At the r2SCAN+rVV10 level, Hf4Te3 (I4/mmm, No. 139) shows a net magnetic moment μ of 0.0 μB per atom.
According to r2SCAN+rVV10, the Mg5Bi2Te2 (0001) surface (P-3m1, No. 164) has a surface energy σ of 0.1 J m-2.